DFT results

Crystal; Method; Remark; Energy change for site exchange with a surface atom [eV]
a single Co adatom on Cu(100) with Bi in a quarter of its top layer; r2SCAN+rVV10; "the adatom is metastable, as it's lower once it enters or rearranges the surface; the added element's arrangement is assumed"; -1.266